DFT results

[r2SCAN meta-GGA] a-InGaZnO (In:Ga:Zn = 1:1:4), Zn atom (neighbours O at 1.93, 1.95 and 1.95 Å; nearest metal Zn at 2.85 Å; 1.87 Å from the defect) at an O vacancy (charge +1; the missing O was bonded to 4 Zn; nearest metals Zn at 1.9 Å, Zn at 1.9 Å, Zn at 2.7 Å, Zn at 2.7 Å and Zn at 3.4 Å) (remark: a learned potential made the glass; it may ionize in a larger cell; this form is never the stable one in HSE06): net s spin on the atom (in its PAW sphere) = 0.024 electrons, net p spin on the atom (in its PAW sphere) = 0.032 electrons, net d spin on the atom (in its PAW sphere) = 0.017 electrons
[ωB97X-D3(BJ)] gaseous Mo(OH)3⁻, triplet, anion of: trihydroxomolybdenum: Mo-O distance (center to ligand) = 1.934 Å, O-Mo-O angle = 120 degrees
[r2SCAN+rVV10] hexafluoroacetylacetone (enol) adsorbed on Ge(100)-(2×1), with one H on each dimer atom, coverage 0.78 per nm², intact (remark: not checked against measurements): adsorption energy (negative if bound) = -0.41 eV
[PBEsol ΔSCF on r2SCAN+rVV10 geometries] TMS-functionalized α-cristobalite SiO₂(101) with 2.4 O-TMS and 2.4 OH per nm², surface Si atom (bonded to O and 3 C; 1.4 Å below the surface's top heavy atom; one of 4 alike) (remark: its lab check passed, but had no case like this; one of several forms of this termination): core-level Si 2p3/2 binding energy (from the vacuum level, calibrated to one measured line) = 105.64 eV, core-level Si 2p3/2 binding-energy shift (relative to the substrate's own line) = -1.95 eV